Q: What does r2SCAN+rVV10 give for a full inhibitor layer of butanethiol (bound by BuSH → C4H9S* + H*) on clean (001) surface of C54-TiSi$_2$ (lateral cell area 1.57 nm², 5.1 molecules per square nanometre) (remark: the slab has a lower form)?
A: The widest opening diameter with the most weakly bound molecule removed is 1.0 Å, the fractional surface coverage by the molecules' van der Waals spheres is 0.99, the maximum pinhole diameter is 0.7 Å and the average layer height above the surface, taken at the molecules' uppermost atoms is 7.5 Å.

Q: What does r2SCAN+rVV10 give for a full inhibitor layer of butanethiol (bound by BuSH → C4H9* + S* + ½ H2) on clean W(110) (lateral cell area 1.48 nm², 2.7 molecules per square nanometre) (remark: the first product reacted further; this form may be reached only by further steps)?
A: The widest opening diameter with the most weakly bound molecule removed is 4.2 Å, the fractional surface coverage by the molecules' van der Waals spheres is 0.89, the maximum pinhole diameter is 1.8 Å and the average layer height above the surface, taken at the molecules' uppermost atoms is 5.2 Å.